DFT results

low-density amorphous InGaZnO4 (5.53 g/cm³), In atom (bonded to 6 O; to 5 O without the defect; 2.60 Å from the defect) at interstitial H (charge +1; as a hydroxyl; nearest metals In at 2.6 Å, In at 2.7 Å, Zn at 2.8 Å, Zn at 3.0 Å and In at 3.1 Å); HSE06 on r²SCAN geometries (remark: such values missed their lab check, which had only other elements; a learned potential made the glass); ¹¹⁵In quadrupolar coupling constant C_Q: -159 MHz
amorphous Si3N4, surface groups: 4.3 NH2/nm² + 4.3 NH/nm², reaction N-H* + MoCl5 → N-MoCl4* + HCl at a full inhibitor layer of pinacolborane (bound by HBpin + H* → BC6H12O2* + H2; 1.7 per nm²), 1.16 nm² periodic slab, gas held at 10 Pa; transition-state theory on rev-vdW-DF2//r²SCAN+rVV10 (remark: not checked against measurements; its edge-sharing tetrahedra may be unusually reactive; one patch of a glass that a learned potential made; other bonds change too; the slab has a lower form; with estimated vibrations); lg(r_net / s⁻¹) per site, competing pathways excluded, T = 250 °C: -3.2; lg(r_net / s⁻¹) per site, competing pathways excluded, T = 400 °C: -2.8; lg(r_net / s⁻¹) per site, competing pathways excluded, T = 550 °C: -2.5
SiO2 (amorphous, ordinary density, from bond switching), reaction Si-O + HF → Si-F + H-O of one molecule with one Si-O bond, single reaction site picked for a low TS: breaking bond 1.64 Å, first shell of attacked Si 4 O, first shell of leaving O 2 Si, angle at leaving atom 129°; r²SCAN+rVV10 (remark: the glass is a bond-switching model); zero-point energy correction to the pre-reaction complex energy (relative to the free gas and the empty glass): 0.07 eV; ΔE_ZPE for the reaction (starting from the free gas and the empty glass): 0.10 eV
Si-I, Te_Si-O_i, charge +2, C1 but nearly Cs symmetry, local vibrational mode: the 2nd highest of 2, mostly of atoms other than the defect's O; r²SCAN; kinetic energy fraction of the mode localized on a Si neighbor at 1.63 Å from the defect O: 0.48; kinetic energy fraction of the mode localized on a Si neighbor at 1.59 Å from the defect O: 0.45; fraction of the mode's kinetic energy localized on the defect's O atom: 0.04
MoO(C6H6)(ads) → MoO(ads) + C6H6(ads) on Mo(111); optB88-vdW//rev-vdW-DF2 (remark: the same calculation in rev-vdW-DF2 missed its lab check; no saddle, as the path falls straight to the products); energy of the highest point on the proposed path relative to the adsorbed reactant: 0.61 eV
CH3CH2CH2_ad → CH3CH2CH_ad + H_ad on TiSi2(021) (C49 phase, Si termination, axes b > c > a); rev-vdW-DF2 (remark: this method missed its lab check); Ea from the adsorbed reactant: 0.93 eV
SiO2 on Si(001) (model 3), O atom (bonded to 2 Si at 1.62 Å with an angle of 135°; 2.0 Å from the defect's centre; 3.0 Å into the amorphous SiO2 from the interface) at a Si dangling bond (backed by three O) with added F (charge 0; 3.9 Å into the amorphous SiO2 from the interface) in a stack; PBEsol ΔSCF on HSE06 geometries (remark: atoms' shifts narrowly missed their lab check; one small model of the interface); O 1s binding energy shift with respect to the same atom without the defect: 0.26 eV; initial-state part of the defect-induced O 1s BE shift (same atom, with vs. without the defect): 0.15 eV; core-hole screening contribution to the O 1s shift with respect to the same atom in the absence of the defect: 0.11 eV
amorphous HfO2 with 6.7 OH per nm², tetrakis(ethylmethylamido)hafnium adsorbed on a full inhibitor layer of (dimethylamino)trimethylsilane (bound by SiMe3(NMe2) + H* → SiC3H9* + C2H7N; 2.5 per nm²), 1.19 nm² cell, gas at 10 Pa; transition-state theory on ωB97M-V//r²SCAN+rVV10 (remark: not checked against measurements; one patch of a glass that a learned potential made; with estimated vibrations); common logarithm of the fraction of sites occupied by the intact molecule at equilibrium at 250 °C, disregarding reactions: -6.6
H-elimination step SiH3N(C(CH3)(NCH3))(CH3)(ad) → SiH2N(C(CH3)(NCH3))(CH3)(ad) + H(ad) on Ru(0001); harmonic transition-state theory on optB88-vdW//rev-vdW-DF2 (remark: the same calculation in rev-vdW-DF2 missed its lab check on barriers; it probably has a faster way to split; no saddle, as the path falls straight to the products; a reactant or product has no intact minimum); log₁₀(k_−1/s⁻¹), reverse step, per site with θ = 1 for each reacting adsorbate, T = 300 °C: 6.0
interstitial H at the coincidence interface of B20 CoSi(001) with Ti(0001), areal solute density 1/1.15 nm⁻², commensurate 6:15 surface cells, θ = 0°, ε(Ti) = 3.4%, -0.5%; PBEsol (remark: not checked against measurements; an idealized interface, with no sites tried inside the Ti; the partner has distorted; the interface was relaxed in a higher electronic state); ground-state-site segregation energy from an interstitial site in bulk CoSi (negative if energetically favourable): -1.48 eV
reaction cyclo[C(CH3)CH2CH2CHCH]* → MeCpH* + H* on Ir(111), MeCpH: 1-methylcyclopentadiene; harmonic transition-state theory on rev-vdW-DF2 (remark: this method missed its lab check on barriers); base-10 logarithm of the forward reaction rate constant in s⁻¹ at 200 °C: 10.8; base-10 logarithm of the forward reaction rate constant in s⁻¹ at 300 °C: 11.1; base-10 logarithm of the forward reaction rate constant in s⁻¹ at 400 °C: 11.4; log₁₀(k_−1/s⁻¹), reverse step, per site with θ = 1 for each reacting adsorbate, T = 300 °C: 5.7
gaseous InMe2(dmae), name: (2-dimethylaminoethoxo)dimethylindium; binary-encounter-Bethe (BEB) theory on Hartree-Fock orbitals with an ωB97M-V threshold (remark: not checked against measurements); total EI cross section (10 eV): 0.328 Å²; total EI cross section (12 eV): 1.05 Å²; total EI cross section (15 eV): 2.75 Å²; total EI cross section (20 eV): 7.49 Å²; total EI cross section (30 eV): 14.9 Å²; total EI cross section (50 eV): 21.6 Å²